First-principles data

compound  symmetry  experiment  theory  remark  enthalpy of formation [eV per atom]
La3Pt2NiSn3  P-62m  -  r2SCAN+rVV10  -  -1.03
Sr2IrPtSn4  Amm2  -  BEEF-vdW  -  -0.61
Al$_5$As$_3$PSb  Cm, #8  -  DFT (LDA)  doubtful: it includes the strain energy of another functional's geometry  -0.41
TiCu$_2$F$_8$  P$\bar{3}$m1, #164  -  DFT (LDA)  doubtful: it includes the strain energy of another functional's geometry  -2.37
Pb$_3$Hg$_3$SeTe$_5$  Cm, #8  -  DFT (PBEsol)  -  -0.16
Cd$_2$HgZn$_5$S$_8$  Cm, #8  -  r2SCAN+SOC  doubtful: it includes the strain energy of another functional's geometry  -0.84
Fe4GaAl3  Pmmm  -  DFT (LDA)  doubtful: it includes the strain energy of another functional's geometry  -0.35
Cu$_3$Si  Pm$\bar{3}$m, #221  Cu3Si (phase not stated): formation enthalpy = -13.6 kJ/mol  WC  doubtful: it includes the strain energy of another functional's geometry  -0.09
Pt$_2$AgZn$_2$  P4/mbm, #127  -  rev-vdW-DF2  doubtful: it includes the strain energy of another functional's geometry  -0.34
Hf$_4$Ru$_3$Ir  I4/mmm, #139  -  DFT (r2SCAN)  -  -0.88
SrSnO2  Pmmn  -  MS0  -  -2.10
LaFe  R-3m  -  MACE-MPA-0 (machine-learned potential)  -  0.02
Y$_3$Sc$_2$InN$_6$  C2/m, #12  -  DFT (r2SCAN)  -  -1.64
α-cristobalite BeF2  P41212  BeF2 (quartz type, P3121): formation enthalpy = -1026.8 kJ/mol (298 K)  DFT (LDA)  doubtful: it includes the strain energy of another functional's geometry  -3.40
BaCaSnP$_2$  Cmc2$_1$, #36  -  hybrid DFT (HSE06)  -  -0.91
BaSrCa$_2$Te$_8$  P422, #89  -  DFT (r2SCAN)  -  -1.30